{"compound": "dangling bond of Si3≡Si• type near the Si(001)/Si2N2O interface", "system": "1.0 Å into the Si from interface 2, total charge -1, reaction: Si-H + H in a bond of the channel → bare Si + H2", "method": "DFT-HSE06", "remark": "one path at one site in one model; the bonds that change differ from those named; the products have a lower arrangement; this method missed its lab check", "energy of the final state relative to the neutral dangling bond alone, H2 in the gas and an electron at the conduction edge of Si [eV]": 0.68}